crystal & space group & functional & interband ε2 (0.5 eV) & interband ε2 (0.75 eV) & interband ε2 (1 eV) & interband ε2 (1.25 eV) & interband ε2 (1.5 eV) & interband ε2 (2 eV) \\
\hline
V$_3$Ir$_7$ & C2/m, monoclinic & r²SCAN & 92 & 65 & 63 & 57 & 56 & 45 \\